DFT results

crystal & case & theory & remark & result \\
\hline
polar orthorhombic (Pca21) HfO2 with Ca on 3.12% of the cation sites and compensating vacancies on 1.56% of the O sites & (111) film at 0% biaxial strain, one quasi-random Hf31CaO63 cell, uniform polarization reversal with oxygen crossing the cation planes, through Pbcm & DFT (LDA) & not checked against measurements & ferroelectric switching barrier 163.7 meV per formula unit; reaction energy of polarization switching, E_final − E_initial, without dopant rearrangement -0.1 meV per formula unit; spontaneous polarisation along c, taken as half the switched charge 66.1 μC/cm² \\
Zn-substituted wurtzite AlN, 12.5% on cation sites, with 4.17% of N sites vacant to compensate & stress-free, one quasi-random Al42Zn6N46 cell, lowest unconstrained path found for polarization reversal in 48 formula units & r2SCAN+rVV10 & not checked against measurements & ferroelectric switching barrier 78.5 meV per formula unit \\
yttrium-doped wurtzite Al0.75Sc0.25N (16.7% of cation sites) & (0001) film at 0% biaxial strain, one quasi-random Al28Sc12Y8N48 cell, lowest unconstrained path found for polarization reversal in 48 formula units & HSE06 on r2SCAN+rVV10 geometries & not checked against measurements & ferroelectric switching barrier 45.9 meV per formula unit \\
yttrium-doped wurtzite GaN (16.7% of cation sites) & (0001) film at +2% biaxial strain, one quasi-random Ga40Y8N48 cell, lowest unconstrained path found for polarization reversal in 48 formula units & DFT (LDA) & not checked against measurements & ferroelectric switching barrier 81.3 meV per formula unit \\
polar orthorhombic (Pca21) HfO2 & (001) film at -3% biaxial strain, uniform polarization reversal with the polar and spacer layers swapping roles & DFT (LDA) & not checked against measurements & ferroelectric switching barrier 81.2 meV per formula unit; spontaneous polarisation along c, taken as half the switched charge 65.1 μC/cm² \\
orthorhombic Pca2_1 HfO2 doped with Sn on 6.25% of the cation sites, with uncompensated vacancies on 1.56% of the O sites & stress-free, one quasi-random Hf30Sn2O63 cell, uniform polarization reversal through the tetragonal structure & DFT (r2SCAN) & not checked against measurements; the tetragonal structure is distorted & ferroelectric switching barrier 70.3 meV per formula unit; reaction energy of polarization switching, E_final − E_initial, without dopant rearrangement 28.4 meV per formula unit; spontaneous polarisation along c, taken as half the switched charge 46.7 μC/cm² \\
boron-doped wurtzite Al0.67Sc0.33N (8.33% of cation sites) & (0001) film at -2% biaxial strain, one quasi-random Al28Sc16B4N48 cell, lowest unconstrained path found for polarization reversal in 48 formula units & HSE06 on r2SCAN+rVV10 geometries & not checked against measurements & ferroelectric switching barrier 46.5 meV per formula unit \\
polar orthorhombic (Pca21) ZrO2 with Mg on 3.12% of the cation sites and compensating vacancies on 1.56% of the O sites & (001) film at -2% biaxial strain, one quasi-random Zr31MgO63 cell, lowest unconstrained path found for polarization reversal in 32 formula units & DFT (LDA) & not checked against measurements; the path passes a structure below both polar states & ferroelectric switching barrier 28.2 meV per formula unit \\
polar orthorhombic HfO2 (space group 29) with cation-site Lu at 12.5% and compensating O vacancies on 3.12% of the O sublattice & stress-free, one quasi-random Hf28Lu4O62 cell, uniform polarization reversal with the polar and spacer layers swapping roles & HSE06 on r2SCAN+rVV10 geometries & not checked against measurements & ferroelectric switching barrier 47.8 meV per formula unit \\
polar o-Hf0.5Zr0.5O2 with 6.25% of the cations replaced by Ge & (001) film at -2% biaxial strain, one quasi-random Hf15Zr15Ge2O64 cell, uniform polarization reversal with oxygen crossing the cation planes, through Pbcm & DFT (LDA) & not checked against measurements & ferroelectric switching barrier 128.7 meV per formula unit; reaction energy of polarization switching, E_final − E_initial, without dopant rearrangement 1.9 meV per formula unit; spontaneous polarisation along c, taken as half the switched charge 73.7 μC/cm² \\
wurtzite GaN with B on 16.7% of the cation sites & (0001) film at +3% biaxial strain, one quasi-random Ga40B8N48 cell, uniform polarization reversal through the layered hexagonal structure & r2SCAN+rVV10 & not checked against measurements & ferroelectric switching barrier 364.8 meV per formula unit; reaction energy of polarization switching, E_final − E_initial, without dopant rearrangement 6.8 meV per formula unit \\
polar o-ZrO2 co-doped on the cation sublattice with Ga (6.25%) and Nb (6.25%) & stress-free, one quasi-random Zr28Ga2Nb2O64 cell, uniform polarization reversal through the tetragonal structure & r2SCAN+rVV10 & not checked against measurements & ferroelectric switching barrier 20.5 meV per formula unit; reaction energy of polarization switching, E_final − E_initial, without dopant rearrangement 3.0 meV per formula unit; spontaneous polarisation along c, taken as half the switched charge 48.8 μC/cm² \\
polar orthorhombic ZrO2 (space group 29) with cation-site Sr at 3.12% and compensating O vacancies on 1.56% of the O sublattice & (001) film at 0% biaxial strain, one quasi-random Zr31SrO63 cell, uniform polarization reversal through the tetragonal structure & DFT-PBEsol & not checked against measurements & ferroelectric switching barrier 37.1 meV per formula unit; reaction energy of polarization switching, E_final − E_initial, without dopant rearrangement 22.6 meV per formula unit; spontaneous polarisation along c, taken as half the switched charge 48.9 μC/cm² \\
polar orthorhombic Hf0.5Zr0.5O2 (space group 29) with cation-site Mg at 6.25% and compensating O vacancies on 3.12% of the O sublattice & stress-free, one quasi-random Hf15Zr15Mg2O62 cell, lowest unconstrained path found for polarization reversal in 32 formula units & r2SCAN+rVV10 & not checked against measurements & ferroelectric switching barrier 25.8 meV per formula unit \\
wurtzite GaN with Sc on 16.7% of the cation sites & (0001) film at 0% biaxial strain, one quasi-random Ga40Sc8N48 cell, uniform polarization reversal through the layered hexagonal structure & r2SCAN+rVV10 & not checked against measurements & ferroelectric switching barrier 449.0 meV per formula unit; reaction energy of polarization switching, E_final − E_initial, without dopant rearrangement 0.3 meV per formula unit \\
orthorhombic Pca2_1 HfO2 doped with Sn on 3.12% of the cation sites, with uncompensated vacancies on 3.12% of the O sites & stress-free, one quasi-random Hf31SnO62 cell, uniform polarization reversal with the polar and spacer layers swapping roles & HSE06 on r2SCAN+rVV10 geometries & not checked against measurements; may be too low, as this method's own top may lie elsewhere; another path to the same state is lower & ferroelectric switching barrier 46.3 meV per formula unit \\